GGA-PBEsol predicts that randomly distributed H_C substitutional defects in cubic TaC (tantalum carbide) in No. 225 (2.9 defects per 100 lattice sites, i.e. 6% of the C sublattice) has a typical distance from H to the nearest H of 4.64 Å, a typical distance from H to the nearest C of 3.08 Å, a typical distance from H to the nearest Ta of 2.21 Å, a typical distance from C to the nearest C of 3.13 Å, a typical distance from C to the nearest Ta of 2.20 Å and a typical distance from Ta to the nearest Ta of 3.10 Å.
GGA-PBEsol predicts that randomly distributed H interstitials in cubic RhAl (rhodium aluminide) in No. 221 (concentration of 2.8 per 100 host sites) has a typical distance from H to the nearest H of 4.51 Å, a typical distance from H to the nearest Al of 2.13 Å, a typical distance from H to the nearest Rh of 1.65 Å, a typical distance from Al to the nearest Al of 2.95 Å, a typical distance from Al to the nearest Rh of 2.56 Å and a typical distance from Rh to the nearest Rh of 2.96 Å.
GGA-PBEsol predicts that randomly placed interstitial H atoms in Ta in Im-3m (3.0 per 100 lattice sites) has a typical distance from H to the nearest H of 4.31 Å, a typical distance from H to the nearest Ta of 1.90 Å and a typical distance from Ta to the nearest Ta of 2.82 Å.